Computed values

* SrCoSi6 [P4/mmm]: PET-OMat-S (machine-learned potential) stiffness matrix element C44 52.55 GPa, Poisson's ratio from the Hill-averaged bulk and shear moduli 0.301, polycrystalline P-wave velocity 6.059 km/s, S-wave velocity of the polycrystalline material 3.234 km/s, elastic-constant Debye temperature TD 421.0 K